First-principles data

With r²SCAN+rVV10, we obtain for the reaction O-H* + ZnEt2 → O-ZnEt* + C2H6 (first ligand exchange) on chlorinated α-Al2O3(0001), with 5.1 terminal Cl and 5.1 bridging OH per nm² (1.37 nm² cell) a length of the new Zn-O bond in the product of 2.18 Å.